DFT results

| Formula | Space group | Case | Functional | Result |
|---|---|---|---|---|
| Mg2PdH4 | I4/mmm | - | PBEsol | density of states within about 0.2 eV of the Fermi level 0.123 states/eV per atom |
| Cd6Si2N | Fm-3m | on the lattice of Mg6Si2N | r2SCAN-L | density of states within about 0.2 eV of the Fermi level 0.269 states/eV per atom |
| NbRh | P4/mmm | +1.6% biaxial strain in the (100) plane, other dimensions held | HSE06 | density of states within about 0.2 eV of the Fermi level 0.713 states/eV per atom; mean Fermi velocity 7.004 10⁵ m/s; energy relative to the unstrained cell 14.43 meV/atom; mean in-plane stress, positive in tension 8.912 GPa |
| HfZrS2Te2 | Cm | -1% biaxial strain in the (100) plane | r2SCAN+D3(BJ) | density of states within about 0.2 eV of the Fermi level 0.089 states/eV per atom; energy relative to the unstrained cell 1.995 meV/atom; mean in-plane stress, positive in tension -1.133 GPa |
| VCr2 | I4/mmm | - | r²SCAN | density of states within about 0.2 eV of the Fermi level 0.488 states/eV per atom; mean Fermi velocity 5.507 10⁵ m/s |
| Co2HfSi2 | I4/mmm | +1.5% biaxial strain in the (100) plane | HSE06 | density of states within about 0.2 eV of the Fermi level 0.290 states/eV per atom; energy relative to the unstrained cell 6.780 meV/atom; mean in-plane stress, positive in tension 5.612 GPa |
| TaS2 | R-3m | - | optPBE-vdW | density of states within about 0.2 eV of the Fermi level 0.540 states/eV per atom; mean Fermi velocity 4.901 10⁵ m/s |
| TaNbCu3Al3 | P4mm | - | HSEsol | density of states within about 0.2 eV of the Fermi level 0.338 states/eV per atom; shear modulus (Hill average) 71.77 GPa; Young's modulus (Hill average) 185.7 GPa; elastic constant C11 221.3 GPa; elastic constant C12 124.2 GPa; elastic constant C13 112.1 GPa |